DFT results

crystal, symmetry, functional, remark, total magnetic moment per atom [μB/atom]
VMnSi4, Cmmm, r²SCAN, -, 0.00
PdCoS2Br2, P-3m1, r2SCAN+rVV10, the magnetic order is undecided, 0.50
Ta2BaK2O7, I4/mmm, r²SCAN, -, 0.00
Cs3CoFeO5, R3m, r2SCAN+rVV10, -, 0.00
Li2Mn3Sb2O12, R-3, r²SCAN, the magnetic order is undecided, 0.47
U2Na3Sb4, P63/mcm, GGA-PBE, -, 0.69
Sr3Sb2Te2S4, R-3m, r2SCAN+rVV10, -, 0.00
ReTiSc, I4mm, r²SCAN, -, 0.00
Ti3C2, P-3m1, r²SCAN, -, 0.00
TaBa2TlO6, Fm-3m, r2SCANh, -, 0.00
BaMg2Mo3O12, P63/m, r2SCAN+U, -, 0.00
PtErAs, P63mc, GGA-PBE, 4f moments left out, 0.00
Bi2AlK3, Ibam, r2SCAN+rVV10, -, 0.00
YLaSi2O7, C2, r²SCAN, -, 0.00
Sr2OsSbO6, P21/c, r²SCAN, -, 0.00
BeScSi, P-6m2, r²SCAN, -, 0.00